Computed values

| Formula | Space group | System | Theory | Result |
|---|---|---|---|---|
| tetragonal Ba2MgAg3Ga4 | No. 115 | - | r2SCAN | partial DOS of Ba 5d states at EF per eV and Ba atom 0.79; partial DOS of Ag 4d states at EF per eV and Ag atom 0.081; partial DOS of Ga 4s states at EF per eV and Ga atom 0.050; partial DOS of Ga 4p states at EF per eV and Ga atom 0.96 |
| Y5AgAu4 | P4/mmm | - | r2SCAN | interband ε2 at 0.5 eV 51; interband ε2 at 0.75 eV 49; interband ε2 at 1 eV 28; interband ε2 at 1.25 eV 11; interband ε2 at 1.5 eV 5.8; interband ε2 at 2 eV 4.9 |
| Y2AuZn | Pm | - | r2SCAN | interband ε2 at 3 eV 5.4; interband ε2 at 5 eV 6.3 |
| tetragonal KNiPS4 | No. 136 | - | r2SCAN+rVV10 | me* in the ab plane 0.79 mₑ; electron m* (∥ c) 4.1 mₑ |
| trigonal K3CeNb2O8 | No. 164 | - | r2SCAN+U | magnetic moment on the cerium atom 0.94 Bohr magnetons |
| monoclinic Mg(H2SO4)2(HSO4)2 | No. 14 | - | r2SCAN+rVV10 shifted to the HSE06 gap | refractive index n for 589 nm light polarised at 48° to the c axis 1.52; RI at 589 nm (along b) 1.57; real part of the refractive index at 589 nm with the electric field 33° off the a axis 1.58 |
| orthorhombic BaLaAgSe3 | No. 62 | - | r2SCAN+rVV10 | average QTAIM atomic volume of Ag 20.4 Å3; average QTAIM atomic volume of Ba 26.7 Å3; average QTAIM atomic volume of La 22.4 Å3; average QTAIM atomic volume of Se 32.3 Å3 |
| Ca2TiSn2O8 | C2/m | - | r2SCAN shifted to the HSE06 gap | real part of the refractive index at 589 nm with the electric field 32° off the a axis 1.90; RI at 589 nm (along b) 1.98; refractive index n for 589 nm light polarised at 13° to the c axis 2.01 |
| rhombohedral Y4Ir2Ga | No. 166 | 193Ir Mössbauer effect | r2SCAN | Ir isomer shift δ (vs. Ir metal) 2.10 mm/s |
| monoclinic CaMg3Zn3 | No. 11 | - | r2SCAN | formation energy from the elements -0.09 eV atom⁻¹ |
| tetragonal Sc5GaAl4 | No. 123 | - | r2SCAN | volume per atom 19.1 Å³/atom |
| rhombohedral Rb3Na2AuSb2 | No. 166 | - | r2SCAN+rVV10 shifted to the HSE06 gap | n∞ 2.72; optical permittivity ε_opt 7.39; n at 589 nm 3.75; long-wavelength Δn 0.647; birefringence (λ = 589 nm) 1.447; photon energy hν at the 1 per micron onset of direct absorption 2.00 eV |
| monoclinic CsAgLaBr5 | No. 15 | - | HSE06 | computed E_gap 4.30 eV |
| monoclinic La2PaPuN6 | No. 14 | - | r2SCAN | formation energy from the elements -1.48 eV atom⁻¹ |
| Mn3Fe4 | I4/mmm | - | r2SCAN | Mn 3d orbital occupancy per atom 5.7; band center ε_3d − EF of occupied Mn states -2.68 eV; Fe 3d orbital occupancy per atom 6.8; band center ε_3d − EF of occupied Fe states -2.46 eV |
| tetragonal LiCu2AsSe4 | No. 121 | - | r2SCAN | Cu NQCC (absolute value) 3.14 MHz; maximum copper nuclear quadrupole resonance (NQR) frequency 1.57 MHz; arsenic electric field gradient (Vzz) 1.36 ×10²¹ V/m²; EFG asymmetry parameter η at the As site 0.00; As NQCC (absolute value) 10.2 MHz; maximum arsenic nuclear quadrupole resonance (NQR) frequency 5.10 MHz |
| rhombohedral Ca2PtAl3 | No. 166 | - | r2SCAN | partial DOS of Ca 3d states at EF per eV and Ca atom 0.40; partial DOS of Pt 5d states at EF per eV and Pt atom 0.23; partial DOS of Al 3p states at EF per eV and Al atom 0.38 |
| CaSc4Te6 | Cmcm | - | r2SCAN+rVV10 | average QTAIM atomic volume of Ca 14.9 Å3; average QTAIM atomic volume of Sc 12.2 Å3; average QTAIM atomic volume of Te 40.3 Å3 |
| orthorhombic Zr2IrSi2 | No. 71 | - | r2SCAN | volume-specific absorption cross-section σ_abs/V of a small sphere in H₂O (400–700 nm) 15 μm²/μm³; volume-specific absorption cross-section σ_abs/V of a small sphere in H₂O (700–1350 nm) 4.8 μm²/μm³ |
| tetragonal AgCd2AlSe4 | No. 121 | - | r2SCAN+rVV10 | m*_DOS (electrons) 0.13 mₑ; electron effective density of states (Nc) at 300 K 1.2e+18 per cm³; energy separation to the next conduction band 1.77 eV; mh* 1.3 mₑ; valence-band density-of-states effective mass 2.6 mₑ; effective valence band density of states (300 K) 1e+20 per cm³ |
| CsPuNbO6 | Imma | - | r2SCAN+U | net magnetization 0.00 μB per atom |
| trigonal Pt2InSe3 | No. 164 | - | r2SCAN | unscreened Drude plasma energy 2.45 eV; smallest principal value of unscreened ħω_p 2.33 eV; lowest plasmon energy 18.94 eV; solar absorptance αs (opaque) 49 %; visible transmittance T_vis at a film thickness of 10 nm 29 %; width of the photon-energy range with hyperbolic dispersion 0.00 eV |
| orthorhombic Ba2SbSe3 | No. 71 | 121Sb Mössbauer effect | r2SCAN+rVV10 | chemical isomer shift of antimony with respect to InSb -5.56 mm/s; e²qQ for Sb 11.39 mm/s; antimony electric field gradient (Vzz) -26.0 ×10²¹ V/m²; EFG asymmetry parameter η at the Sb site 0.45 |
| Zn3InSb3 | R-3 | - | HSE06 | computed E_gap 0.00 eV |